Fr2NaMoBr6 (Fm-3m)
functional: r²SCAN+U+rVV10
average QTAIM atomic volume of Fr: 42.0 Å^3
average QTAIM atomic volume of Na: 9.2 Å^3
average QTAIM atomic volume of Mo: 15.2 Å^3
average QTAIM atomic volume of Br: 37.3 Å^3

NiRh₂ZnC (P4/mmm, #123)
functional: r²SCAN
3d orbital population per Ni atom (occupied states): 8.8
occupied Ni 3d band center relative to the Fermi level: -1.98 eV
4d orbital population per Rh atom (occupied states): 8.2
occupied Rh 4d band center relative to the Fermi level: -2.81 eV
3d orbital population per Zn atom (occupied states): 10
occupied Zn 3d band center relative to the Fermi level: -7.06 eV

Sr₃InTi₂O₉ (P3̄m1, #164)
functional: r²SCAN
real part of the dielectric constant at a wavelength of 633 nm: 3.5
ε2 at 633 nm: 0.14

ZrPd₂In₂ (Pmmn, #59)
functional: r²SCAN
real part of the dielectric constant at a wavelength of 633 nm: -4.3
ε2 at 633 nm: 22

HfZrAg₂Ge₄ (P4mm, #99)
functional: r²SCAN
imaginary part of the dielectric constant due to interband transitions at 0.5 eV: 34
imaginary part of the dielectric constant due to interband transitions at 0.75 eV: 42
imaginary part of the dielectric constant due to interband transitions at 1 eV: 40
imaginary part of the dielectric constant due to interband transitions at 1.25 eV: 35
imaginary part of the dielectric constant due to interband transitions at 1.5 eV: 30
imaginary part of the dielectric constant due to interband transitions at 2 eV: 28

LiGa(SO₄)₂ (C2/m, #12)
functional: r²SCAN
convex hull distance ΔE_hull: 7 meV per atom
cohesive energy (E_coh): 4.49 eV/atom
mass density: 3.40 g cm⁻³

Hf₂MnGa (P4/mmm, #123)
functional: r²SCAN
CIELAB lightness L*: 79
CIELAB a*: 0.00
colour coordinate b*: -1
C* (CIELAB color): 1

CaMg4Pd2 (P42/mnm)
functional: r²SCAN
real part of the dielectric constant at a wavelength of 633 nm: -14
ε2 at 633 nm: 9.4

Y₈Ge₃AsTe₄ (R3̄m, #166)
functional: r²SCAN+rVV10
density of states at the Fermi level with spin-orbit coupling: 0.17 per eV per atom

C₁₅H₁₆BrNO₄ (P2₁, #4)
functional: r²SCAN+rVV10
average electron effective mass: 3.20 m_e

LuTa3O9 (P21/m)
functional: r²SCAN
average Bader charge of Lu: 2.28 e
average Bader charge of Ta: 3.04 e
average Bader charge of O: -1.27 e

Cs4ZnBi2 (C2221)
functional: r²SCAN+rVV10 shifted to the HSE06 gap
refractive index n along [100] at λ = 589 nm: 3.03
refractive index n along [010] at λ = 589 nm: 2.95
refractive index at 589 nm for light polarized along c: 4.46